Calculated properties

crystal	symmetry	system	functional	result
strontium aluminum germanide SrAlGe	P-6m2	-	SCAN	density of states within about 0.4 eV of the Fermi energy 0.372 states/eV per atom
hafnium zirconium nitride HfZr$_{5}$N$_{6}$	P2/m	neutral oxygen interstitial, periodic cell with 24 atoms	DFT-r2SCAN	density of states within about 0.4 eV of the Fermi energy 0.276 states/eV per atom
hafnium zirconium carbide Hf$_{3}$ZrC$_{4}$	R-3m	molybdenum-for-hafnium substitution (site 2 of 2), sublattice concentration 1/12	DFT-PBE	density of states within about 0.4 eV of the Fermi energy 0.204 states/eV per atom
strontium vanadium rhenium oxide Sr$_{2}$VReO$_{6}$	Fm-3m	nitrogen-for-oxygen substitution, dopant: N, 16.7%	optB88-vdW	density of states within about 0.4 eV of the Fermi energy 0.366 states/eV per atom
Ti3MoW2Se12	P-62m	-	GFN1-xTB (tight binding)	density of states within about 0.4 eV of the Fermi energy 0.540 states/eV per atom; Γ-point frequency of the computational cell's topmost phonon branch 290.1 cm^-1; energy relative to the composition-weighted average of TiMoSe$_{4}$ and TiWSe$_{4}$ in their P-6m2 forms 1.437 meV per atom
titanium tin selenide TiSnSe$_{4}$	P-3m1	neutral tin on the titanium site, periodic cell with 24 atoms	PBE+D3(BJ)	density of states within about 0.4 eV of the Fermi energy 0.271 states/eV per atom
BaPbZrNbO$_{6}$	I4/mmm	-	DFT-r2SCAN	density of states within about 0.4 eV of the Fermi energy 0.268 states/eV per atom
Co$_{4}$HfZrSi$_{2}$Ge$_{2}$	Amm2	-	DFT-r2SCAN	density of states within about 0.4 eV of the Fermi energy 0.534 states/eV per atom
Zr$_{2}$CN	R-3m	boron-for-carbon substitution, sublattice concentration 1/8	r2SCAN+SOC	density of states within about 0.4 eV of the Fermi energy 0.254 states/eV per atom
Zr-Fe-Co compound Zr$_{2}$FeCo$_{3}$	R-3m	-	DFT-PBEsol	density of states within about 0.4 eV of the Fermi energy 1.181 states/eV per atom; spin polarisation in the vicinity of the Fermi level -23.20 %; maximum spin magnetic moment on a single atom 1.918 Bohr magnetons
magnesium nickel sulfide MgNi$_{4}$S$_{8}$	R-3m	copper-for-nickel substitution (site 2 of 2), sublattice concentration 1/8	DFT-PBE	density of states within about 0.4 eV of the Fermi energy 0.499 states/eV per atom
Ni-Al compound NiAl$_{2}$	P-3m1	zinc-for-aluminum substitution, sublattice concentration 1/18	DFT (LDA)	density of states within about 0.4 eV of the Fermi energy 0.420 states/eV per atom